Calculated properties

| crystal | space group | method | absorption of a small sphere in water (400 to 700 nm) [μm²/μm³] | absorption of a small sphere in water (700 to 1350 nm) [μm²/μm³] |
|---|---|---|---|---|
| Sr3Au3Zn2 | Cmcm | r2SCAN | 27 | 5.4 |
| Fr2EuF4 | I4/mmm | r2SCAN | 4.1 | 0.95 |
| ScPSe | Pnma | r2SCAN | 6.3 | 2.0 |
| La5Ni5Cu2 | C2/m | r2SCAN | 15 | 5.3 |
| Ti2Ru5AlB2 | P4/mbm | r2SCAN | 8.5 | 5.2 |
| Mg4Sn5 | I4/mmm | r2SCAN | 6.2 | 1.2 |
| Sr2RuZnN | P4/mmm | r2SCAN | 31 | 5.9 |
| YCu2Sn2 | P21/m | r2SCAN | 15 | 6.1 |
| NbSn | P213 | r2SCAN | 12 | 5.1 |
| Pd6PtZn5 | Immm | r2SCAN | 19 | 4.7 |
| Sc4Ru2ZnGa | R-3m | r2SCAN | 14 | 8.7 |
| Sc5Al3C4 | P4/mbm | r2SCAN | 14 | 4.8 |
| Hf4AgSi4 | C2/m | r2SCAN | 13 | 4.6 |
| LiEu3O4 | Pnma | r2SCAN | 6.9 | 3.7 |
| LaNi2RhGa4 | R-3m | r2SCAN | 19 | 6.2 |
| Ti4TaNi5Sn5 | R3m | r2SCAN | 9.8 | 1.1 |
| PtAu3 | R-3m | r2SCAN | 22 | 3.9 |
| LaMg5Sb4 | P-3m1 | r²SCAN+rVV10 | 5.7 | 2.8 |
| B2 LuCd | - | r2SCAN | 19 | 6.3 |
| V2Ru5Ir | Cm | r2SCAN | 5.9 | 2.6 |
| MnCo4 | I4/m | r2SCAN | 15 | 4.8 |
| SmRh3B | Pm-3m | r2SCAN | 10 | 3.6 |
| Sr2Au4Sn3Sb | P-4m2 | r2SCAN | 20 | 6.6 |
| KBa2Bi2O7 | I4mm | r2SCAN | 8.5 | 20 |